Computed values

Formula, Space group, Case, Method, Remark, Result
Zr₂RuPt₃Si₄, P-4m2, -, PET-OMAD-S (machine-learned potential), -, Hill-averaged shear modulus GH 57.32 GPa; Young's modulus E in the Hill approximation 155.9 GPa; C11 229.0 GPa; C12 162.4 GPa; C13 158.2 GPa; C33 253.5 GPa
Sc₄PtAg₂Ga, R-3m, -, LDA, -, density of states N(E) averaged over approximately EF ± 0.2 eV 0.841 states/eV per atom
Ta₂Co₂Al, P4/mbm, (001)-plane biaxial strain: +3%, TPSS, "doubtful: the k-mesh, or the interpolation on it, may be too coarse", density of states N(E) averaged over approximately EF ± 0.2 eV 0.712 states/eV per atom
Zr₆CN₄O, C2, (001)-plane biaxial strain: -3%, PET-OMat-S (machine-learned potential), -, cell volume per atom 11.9 Å^3/atom
TaPd2Au, I4/mmm, -, PET-OMat-S (machine-learned potential), -, cell volume per atom 16.2 Å^3/atom
MnNi5, Imm2, -, HSE06, not the ground state; doubtful: it includes the strain energy of another functional's geometry, formation energy 0.00 eV per atom
CuGaCl₃Br, P1, -, r2SCAN, without LO-TO splitting, highest phonon wavenumber at q = 0 (without LO–TO splitting) 351 cm-1
3R β-CuCNS, -, -, PBEsol, -, formation energy 0.14 eV per atom
C₁₂H₁₀Cl₂ZnN₂O₄, P-1, +1.5% uniaxial strain parallel to [100], HSE06+D3, -, a-axis length 3.659 Å; lattice parameter b 6.564 Å; unit-cell edge length c 13.97 Å; density ρ 1.937 g/cm^3; average nearest-neighbour interatomic distance 1.254 Å; smallest first-neighbour distance of oxygen 1.015 Å
WFeNi₆, P4/mmm, P = 2.5 GPa, LDA, -, total magnetic moment per atom 0.55 μ_B/atom
Ba₂CaMoO₆, C2/m, -, PBEsol, doubtful: two programs disagree under PBEsol, hole conductivity effective mass (directional harmonic mean) 4.585 m₀
Y₃Ni₄Zn₂, C2/m, -, PBEsol, -, density of states N(E) averaged over approximately EF ± 0.2 eV 0.568 states/eV per atom
Ba₂ReNiO₆, Fm-3m, -, CHGNet 0.3.0 (machine-learned potential), -, cell volume per atom 13.6 Å^3/atom
Nb₂PtNi₃, Pmm2, -, RPA@r2SCAN, -, formation energy -0.34 eV per atom
YSn₃, Pm-3m, keeping the USn₃ lattice, PBEsol+SOC, -, calculated electronic band gap 0.00 eV
Ni₂Cu₂InBi, P-6m2, -, WC, doubtful: it includes the strain energy of another functional's geometry, formation energy 0.15 eV per atom